Computed values

Crystal, System, Method, Remark, a [Å], c [Å], Average bond length at the dopant site (8 nearest neighbors) [Å], ΔV/V (per-atom volumes) [%]
zircon-type yttrium orthovanadate, "Re substitutional on Y (Re_Y), 1 in every 8 substituted", r2SCAN, doubtful, 7.034, 6.356, 2.274, -1.526